{"formula": "OsAl", "sg": "Pm-3m, no. 221", "case": "suspended (110)-oriented film, 2.33 nm in thickness,, 11 atomic layers, 300 K, current along [1-10]", "xc": "RPBE on rescaled r²SCAN geometries", "remark": "not checked against measurements", "width-normalized ballistic conductance [G₀/nm]": 27.7, "Sharvin conductance per unit cross section G_Sh/A [×10¹⁵ S/m²]": 0.909, "specific ballistic conductance (G/A) divided by its bulk value": 0.682, "bulk-normalized conductivity (CRTA, same τ as bulk)": 0.508}
{"formula": "RhSi", "sg": "Pnma, no. 62", "case": "suspended (001)-oriented film, 1.91 nm in thickness,, 24 atomic layers, both faces Si-terminated and cut 0.93 Å above the next Rh layer, 300 K, current along [010]", "xc": "RPBE on rescaled r²SCAN geometries", "remark": "not checked against measurements", "ballistic electrical conductance per unit width with a rigid -0.2 eV shift of the Fermi level [G₀/nm]": 8.84, "ballistic electrical conductance per unit width with a rigid -0.1 eV shift of the Fermi level [G₀/nm]": 7.50, "ballistic electrical conductance per unit width with a rigid +0.1 eV shift of the Fermi level [G₀/nm]": 12.6, "ballistic electrical conductance per unit width with a rigid +0.2 eV shift of the Fermi level [G₀/nm]": 14.5}